Calculated properties

Within r²SCAN, an O atom (bonded to 1 In and 2 Ga; 3.84 Å from the defect) at interstitial H (charge -1; as a hydroxyl; nearest metals Ga at 2.5 Å, Ga at 2.6 Å, Zn at 2.7 Å, Zn at 2.7 Å and Zn at 3.0 Å) in amorphous 2:1:2 indium-gallium-zinc oxide (remark: such values missed their lab check; a learned potential made the glass; it may ionize in a larger cell; metals trap two of the electrons, and in HSE06 such forms are almost never as stable as charge +1; includes a lasting rearrangement of the glass) is found to have a quadrupole coupling C_Q of ¹⁷O of 2.92 MHz and a field-gradient asymmetry η of 0.87.
An O atom (bonded to 3 Ga; 3.58 Å from the defect) at interstitial H (charge -1; as H on metal; nearest metals Zn at 1.6 Å, Zn at 1.7 Å, In at 3.2 Å, In at 3.4 Å and Zn at 3.4 Å) in amorphous InGaZnO4 of low density (5.53 g/cm³) was studied in HSE06 on r2SCAN geometries (remark: such values missed their lab check; a learned potential made the glass; usually not the lowest form at this charge), where its quadrupole coupling C_Q of ¹⁷O equals 5.82 MHz.
Within HSE06 on r2SCAN geometries, an O atom (bonded to 2 In and 1 Zn; 3.07 Å from the defect) at an O vacancy (charge +2; the missing O was bonded to 2 In and 1 Ga; nearest metals In at 2.2 Å, Ga at 2.7 Å, Zn at 2.7 Å, In at 2.7 Å and Zn at 3.0 Å) in amorphous 2:1:1 indium-gallium-zinc oxide (remark: such values missed their lab check; a learned potential made the glass; the sign means little, as η is near 1) is found to have a quadrupole coupling C_Q of ¹⁷O of -6.18 MHz.
An O atom (bonded to 1 Ga and 2 Zn at 1.85 to 1.99 Å) in amorphous 5:1:6 indium-gallium-zinc oxide (defect-free, melt-quenched sample 2) was studied in r²SCAN (remark: such values missed their lab check; a learned potential made the glass; the sign means little, as η is near 1), where its quadrupole coupling C_Q of ¹⁷O equals 2.29 MHz and its field-gradient asymmetry η equals 0.98.
An O atom (bonded to 2 In and 1 Ga at 1.82 to 2.28 Å) in amorphous 10:1:1 indium-gallium-zinc oxide (defect-free, melt-quenched sample 1) was studied in HSE06 on r2SCAN geometries (remark: such values missed their lab check; a learned potential made the glass), where its quadrupole coupling C_Q of ¹⁷O equals -4.77 MHz.
An O atom (bonded to 2 In and 1 Zn; to 3 In and 1 Zn without the defect; 2.79 Å from the defect) at an O vacancy (charge 0; the missing O was bonded to 1 In, 2 Ga and 1 Zn; nearest metals Ga at 1.5 Å, In at 1.9 Å, Zn at 2.0 Å, Ga at 2.4 Å and In at 3.2 Å) in amorphous In-Ga-Zn oxide (In:Ga:Zn = 2:1:3) was studied in HSE06 on r2SCAN geometries (remark: such values missed their lab check; a learned potential made the glass), where its quadrupole coupling C_Q of ¹⁷O equals 3.44 MHz.
An O atom (bonded to 1 In, 1 Ga and 1 Zn at 1.85 to 2.08 Å) in amorphous 2:2:1 indium-gallium-zinc oxide (defect-free, melt-quenched sample 4) was studied in r2SCAN with semicore states (remark: such values missed their lab check; a learned potential made the glass), where its quadrupole coupling C_Q of ¹⁷O equals 4.94 MHz.
Within r²SCAN, an O atom (bonded to 4 In; 3.55 Å from the defect) at interstitial H (charge +1; as a hydroxyl; nearest metals In at 2.6 Å, In at 2.7 Å, In at 2.8 Å, Ga at 2.9 Å and In at 3.5 Å) in amorphous In-Ga oxide (In:Ga = 3:1) (remark: such values missed their lab check; a learned potential made the glass) is found to have a quadrupole coupling C_Q of ¹⁷O of 2.05 MHz and a field-gradient asymmetry η of 0.40.